* α-cristobalite SiO2(101) with 2.4 OSiMe3 and 2.4 OH per nm², C atom (in a molecule with no bond to the surface; bonded to 3 H and C; 0.5 Å below the adsorbate-free surface's top heavy atom) of intact adsorbed Hf(MeCp)2Me(OMe), coverage 0.61 per nm²: r2SCAN ΔSCF on r2SCAN+rVV10 geometries (remark: its lab check passed, but had no case like this; one of several forms of this termination) C 1s core ionization energy (relative to the vacuum level of the surface with no adsorbate, calibrated using one experimental peak) 289.10 eV
* aminated m-HfO2(001) with 3.8 bridging NH2/nm² and 3.8 bridging OH/nm², C atom (in C5HF6O2; bonded to H and 2 C) of reacted hexafluoroacetylacetone (enol) (split into C5HF6O2 (on Hf) and H (on O)), θ = 0.95 nm⁻²: PBEsol ΔSCF on r2SCAN+rVV10 geometries (remark: its lab check passed, but had no case like this; the surface is metastable, as it has a lower form; other products may be lower) C 1s core ionization energy (relative to the vacuum level of the surface with no adsorbate, calibrated using one experimental peak) 289.24 eV